{"formula": "BiThSb", "sg": "No. 139", "xc": "r2SCAN+rVV10", "atomic volume [Å^3/atom]": 30.4}
{"formula": "Bi2Zn3O6", "sg": "I-43m", "xc": "HSE06", "calculated E_g (direct) [eV]": 3.70, "ρ [g/cm^3]": 5.99, "formation energy ΔE_cp relative to the most competing phases [meV per atom]": 46}